gaseous Ir(NH3), name: ammineiridium / binary-encounter-Bethe (BEB) theory on Hartree-Fock orbitals with an ωB97M-V threshold (remark: not checked against measurements; Hartree-Fock's electronic state may differ from DFT's) / total electron-impact ionization cross section at 50 eV 10.7 Å² / total electron-impact ionization cross section at 70 eV 10.9 Å² / total electron-impact ionization cross section at 100 eV 10.4 Å² / total electron-impact ionization cross section at 200 eV 8.12 Å² / total electron-impact ionization cross section at 500 eV 4.77 Å² / total electron-impact ionization cross section at 1000 eV 2.89 Å²
splitting of surface-bound AlH(CH$_3$)$_2$ into surface-bound Al(CH$_3$)$_2$ and H on the Al/Ni-terminated (110) face of NiAl already carrying 8.5 CO adsorbates per square nanometer, slab cell with a surface area of 0.94 nm² / harmonic transition-state theory on r2SCAN+rVV10//rev-vdW-DF2 (remark: the same calculation in rev-vdW-DF2 missed its lab check on clean surfaces' barriers; the products may have a lower form, or attract) / log10 of the reverse reaction rate per site in s⁻¹ at unit coverages and 300 °C 7.7
Cu(111) with adsorbed CHCCH / rev-vdW-DF2 / q$_{ads}$ (Bader) -0.69 e / work-function difference between the surface with and without the adsorbate, one adsorbate per 0.9 nm² -0.34 eV / harmonic ν$_{max}$ of the adsorbate 3044 1/cm
hydroxylated monoclinic HfO2(001), with 7.6 bridging OH per nm², Hf atom (in C6H18HfN3; bonded to 3 N, and to 3 O of the surface) of the adsorbed product of the step O-H* + Hf(NMe2)4 → O-Hf(NMe2)3* + HNMe2, coverage 0.95 per nm² / PBEsol ΔSCF on r2SCAN+rVV10 geometries (remark: its lab check passed, but had no case like this; the product may have lower forms; less sure for a transition metal in a compound) / Hf 4f7/2 chemical shift referenced to the substrate's own Hf 4f7/2 line -0.78 eV
wurtzite AlN in which Zn replaces 18.8% of the cations and 6.25% of the N sites are left vacant for charge compensation, cell and ions relaxed to zero stress, single Al$_{39}$Zn$_9$N$_{45}$ SQS cell / r2SCAN+rVV10 (remark: this method missed its lab check) / electromechanical coupling factor kt² 7.0 %
Si–N bond rupture upon HCl attack on the silicon nitride model compound Si(NH$_2$)$_2$F-NHSiH$_3$ in aqueous media, reactants plus 3 explicit H2O, preformed etchant complex conc. 1 M, associative mechanism / ωB97M-V/SMD//B3LYP-D4 (remark: this method missed its lab check; probably overstates the barrier, as another protonated group would leave first; ωB97M-V's Si-N barriers are far below those from measured etch rates) / gas-phase ΔE$_{el}$ part of the activation Gibbs energy at 25 °C 58.4 kJ/mol / continuum solvation contribution to the Gibbs energy of activation at 25 °C 77.0 kJ/mol / ZPE contribution to ΔG‡ at 25 °C -15.7 kJ/mol / thermal enthalpy contribution to the Gibbs free energy of activation at 25 °C 3.1 kJ/mol / −TΔ‡S (25 °C) -7.8 kJ/mol
gaseous BCl, name: boron monochloride / ωB97M-V without VV10//ωB97X-D3(BJ) / μ 1.55 D / isotropic static electronic polarizability 4.97 Å³
amorphous InGaZnO_x (In/Ga/Zn molar ratio 4/2/3), pristine structure / HSE06 on r2SCAN geometries (remark: such values missed their lab check; a learned potential made the glass) / per-sample mean magnitude of the ¹⁷O nuclear quadrupole coupling constant C_Q, averaged across 6 quenched samples 3.59 MHz / average magnitude of the ¹⁷O quadrupole coupling constant C_Q, lowest of 6 melt-quenched structures 3.46 MHz / largest site-averaged ¹⁷O C_Q magnitude among 6 quenched models 3.77 MHz / scatter (1σ) of the mean size of the quadrupole coupling C_Q of ¹⁷O (over 6 quenched samples) 0.12 MHz / mean size of the quadrupole coupling C_Q of ⁶⁷Zn (mean over 6 quenched samples) 22.2 MHz / mean size of the quadrupole coupling C_Q of ⁶⁷Zn (lowest of 6 quenched samples) 20.1 MHz